| formula | symmetry | system | method | electron work function [eV] |
|---|---|---|---|---|
| Hf2MnCo | P4/mmm | (100) surface, ending in half a plane of Hf over MnCo | r²SCAN | 3.2 |
| Zr2Pd3Cu | P4mm | (100) surface, ending in ZrPdCu over ZrPd2 | r²SCAN | 3.8 |
| Nb2Cr4Si5 | Ibam | (110) surface, ending in Si over Si | r²SCAN | 5.0 |
| LiB6C | Amm2, no. 38 | (011) surface, top layer 2 C, then Li | r²SCAN | 4.0 |